orthorhombic ThBi (No. 63)
functional: r2SCAN
density: 11.06 g/cm³
energy above competing phases: 69 meV/atom
cohesive energy: 4.79 eV/atom
states at Fermi level: 0.42 per eV per atom

cubic CaLuPd2 (No. 225)
functional: PBEsol
density: 8.92 g/cm³
states at Fermi level: 0.48 per eV per atom

zinc blende LiF (No. 216)
functional: r2SCAN
density: 2.18 g/cm³
cohesive energy: 4.36 eV/atom
measured: LiF (Fm-3m): density 2.635 g/cm³ (298 K), cohesive energy 203.8 kcal/mol

rhombohedral CsNa2Ag3P2 (No. 166)
functional: optB86b-vdW
density: 4.82 g/cm³
energy above competing phases: 19 meV/atom

rhombohedral CeB2C (No. 166)
functional: r2SCAN
density: 6.06 g/cm³
energy above competing phases: -29 meV/atom
cohesive energy: 6.59 eV/atom
states at Fermi level: 0.54 per eV per atom

monoclinic TlSbAs4S2 (No. 7)
functional: r²SCAN+rVV10
density: 5.65 g/cm³
energy above competing phases: 32 meV/atom
cohesive energy: 3.12 eV/atom

trigonal Ag3Co(CN)6 (No. 162)
functional: r2SCAN
density: 3.14 g/cm³
energy above competing phases: 370 meV/atom
cohesive energy: 5.12 eV/atom

hexagonal LaOs3Al2 (No. 191)
functional: PBE
density: 11.81 g/cm³
energy above competing phases: 113 meV/atom
cohesive energy: 6.26 eV/atom
states at Fermi level: 1.35 per eV per atom

Ti4C3O (Pm-3m)
functional: r2SCAN
density: 5.07 g/cm³
energy above competing phases: 33 meV/atom
cohesive energy: 7.02 eV/atom
states at Fermi level: 0.32 per eV per atom

orthorhombic Ba2Ti2SiO8 (No. 33)
functional: r2SCAN
density: 4.33 g/cm³
energy above competing phases: 43 meV/atom
cohesive energy: 6.44 eV/atom

monoclinic YTiNbO6 (No. 14)
functional: r2SCAN
density: 5.13 g/cm³
energy above competing phases: 8 meV/atom
cohesive energy: 7.00 eV/atom

hexagonal BaPtBi (No. 194)
functional: r2SCAN
density: 9.51 g/cm³
energy above competing phases: 11 meV/atom
cohesive energy: 4.21 eV/atom
states at Fermi level: 0.84 per eV per atom